compound & system & theory & remark & result \\
\hline
substitutional S at the Ru site 1.3 Å below the Al-terminated RuAl(100) surface & - & rev-vdW-DF2 & metastable, as the impurity lies over 1 eV lower away from the site & z(S) − z(top atoms of clean surface) -1.66 angstrom; S offset from the lattice site 0.66 angstrom; S–Al NN distance 2.30 angstrom; S–Ru NN distance 2.51 angstrom; Bader charge of the sulfur atom -1.20 e; maximum displacement of the host atoms 0.33 angstrom \\
S in place of one Ir atom 3.8 Å below the Ir(100) surface & - & rev-vdW-DF2 & the real surface reconstructs, unlike this one & z(S) − z(top atoms of clean surface) -3.75 angstrom; S offset from the lattice site 0.57 angstrom; S–Ir NN distance 2.40 angstrom; Bader charge of the sulfur atom -0.15 e; maximum displacement of the host atoms 0.05 angstrom \\
S_Si in MoSi₂(112) (tetragonal phase, Si termination, depth 2.5 Å) & - & rev-vdW-DF2 & - & z(S) − z(top atoms of clean surface) -2.47 angstrom; S offset from the lattice site 0.07 angstrom; S–Mo NN distance 2.51 angstrom; S–Si NN distance 2.62 angstrom; Bader charge of the sulfur atom -0.81 e; maximum displacement of the host atoms 0.30 angstrom \\
single sulfur atom substituted into the ruthenium lattice 2.1 Å beneath the (0001) face & - & rev-vdW-DF2 & - & z(S) − z(top atoms of clean surface) -1.53 angstrom; S offset from the lattice site 0.52 angstrom; S–Ru NN distance 2.27 angstrom; Bader charge of the sulfur atom -0.34 e; maximum displacement of the host atoms 0.09 angstrom \\
single sulfur atom substituted into the rhodium lattice 4.0 Å beneath the (110) face & - & rev-vdW-DF2 & - & z(S) − z(top atoms of clean surface) -4.34 angstrom; S offset from the lattice site 0.50 angstrom; S–Rh NN distance 2.33 angstrom; Bader charge of the sulfur atom -0.23 e; maximum displacement of the host atoms 0.07 angstrom \\
subsurface interstitial S under the Al(111) surface & 2.0 S atoms/nm², most stable site 2.15 to 4.3 Å deep & rev-vdW-DF2 & a host atom moved far off its site & z(S) − z(top atoms of clean surface) -2.57 angstrom; S–Al NN distance 2.34 angstrom; Bader charge of the sulfur atom -1.74 e \\
S in place of one Mo atom 4.0 Å below the stepped Mo(321) surface & - & rev-vdW-DF2 & - & z(S) − z(top atoms of clean surface) -4.00 angstrom; S offset from the lattice site 0.25 angstrom; S–Mo NN distance 2.51 angstrom; Bader charge of the sulfur atom -0.93 e; maximum displacement of the host atoms 0.13 angstrom \\
S in place of one Si atom in the top plane of the Si-terminated Mo3Si(110) surface & - & rev-vdW-DF2 & - & z(S) − z(top atoms of clean surface) -0.03 angstrom; S offset from the lattice site 0.10 angstrom; S–Mo NN distance 2.46 angstrom; Bader charge of the sulfur atom -0.91 e; maximum displacement of the host atoms 0.16 angstrom \\
S_Ni in δ-Ni₂Si(100) (Ni-terminated, 0.7 Å below the surface) & shortest axis b, longest axis c, sulfur relaxes out of the lattice site & rev-vdW-DF2 & run without spin, though it may be magnetic; metastable, as the impurity lies lower away from the site & z(S) − z(top atoms of clean surface) 0.43 angstrom; S offset from the lattice site 2.07 angstrom; S–Si NN distance 2.18 angstrom; S–Ni NN distance 2.26 angstrom; Bader charge of the sulfur atom -0.83 e; maximum displacement of the host atoms 0.36 angstrom \\
S_Cu in CuAl₂(001) (θ phase, Al-terminated, site depth 1.0 Å) & off-site relaxation of S & rev-vdW-DF2 & - & z(S) − z(top atoms of clean surface) 1.04 angstrom; S offset from the lattice site 2.01 angstrom; S–Al NN distance 2.50 angstrom; Bader charge of the sulfur atom -1.58 e; maximum displacement of the host atoms 0.09 angstrom \\
substitutional S at the Ta site 3.3 Å below the Si-terminated TaSi₂(101̄2) surface & off-site relaxation of S & rev-vdW-DF2 & a host atom moved far off its site; metastable, as a structure with a displaced host atom lies lower & z(S) − z(top atoms of clean surface) -2.26 angstrom; S offset from the lattice site 1.17 angstrom; S–Si NN distance 2.24 angstrom; S–Ta NN distance 2.59 angstrom; Bader charge of the sulfur atom -1.15 e; maximum displacement of the host atoms 1.46 angstrom \\
single sulfur atom substituted into the palladium lattice 2.3 Å beneath the (111) face & off-site relaxation of S & rev-vdW-DF2 & - & z(S) − z(top atoms of clean surface) -1.55 angstrom; S offset from the lattice site 0.89 angstrom; S–Pd NN distance 2.25 angstrom; Bader charge of the sulfur atom -0.04 e; maximum displacement of the host atoms 0.38 angstrom \\